ZrGe2O6 (P-31m); hybrid DFT (HSE06); strongest infrared line in HSE06: 471 cm⁻¹; strength of the strongest infrared line in HSE06: 2947 km/mol per formula unit; strength per volume of all the infrared lines in HSE06: 103.19 km/mol per Å³; share of the strongest infrared line in the strength of all, in HSE06: 31 %; highest vibration at Γ, without the longitudinal shift, in HSE06: 779 cm⁻¹